Formula & Symmetry & Case & Functional & Result \\
\hline
Ca$_{4}$Bi$_{3}$SbO$_{14}$ & C2/m, monoclinic & - & HSE & computed E$_{gap}$ 1.84 eV \\
NiAgCu$_{6}$ & P2/m, monoclinic & under 2.5 GPa & HSEsol+SOC & DOS near E$_{F}$ (about ±0.2 eV) 0.234 states/eV per atom \\
ordered Ta$_{0.5}$Nb$_{0.5}$W$_{3}$ & Amm2, orthorhombic & - & BEEF-vdW & DOS near E$_{F}$ (about ±0.4 eV) 0.413 states/eV per atom \\
Pb$_{2}$Si$_{11}$C & Imm2, orthorhombic & - & GGA-PBEsol & DOS near E$_{F}$ (about ±0.4 eV) 0.226 states/eV per atom \\
Ta$_{3}$SBr$_{7}$ & Cm, monoclinic & +1.5% uniaxial strain parallel to [010] & rev-vdW-DF2 & median energy of optical excitations 4.366 eV; energy relative to the unstrained structure 1.544 meV per atom; uniaxial stress (tension positive) 1.383 GPa \\
RbHSe & P2$_{1}$/m, monoclinic & - & rev-vdW-DF2 & computed E$_{g}$^dir 2.469 eV \\
BaAs$_{3}$ & P2$_{1}$/c, monoclinic & using the BaP$_{3}$ cell parameters & HSE & computed E$_{g}$^dir 1.591 eV; m$_{h}$* (harmonic average over directions) 0.799 m_e; median energy of optical excitations 3.986 eV \\
Ag$_{2}$AlGaO$_{4}$ & P2/m, monoclinic & - & optB86b-vdW & CBM effective mass 0.40 m_e \\